{"compound": "monoclinic Cu4VNb", "space_group": "C2/m, no. 12", "method": "PET-OMat-S (machine-learned potential)", "enthalpy of mixing ΔH_mix from the Immm end members NbCu2 and VCu2 [meV atom⁻¹]": 1.355}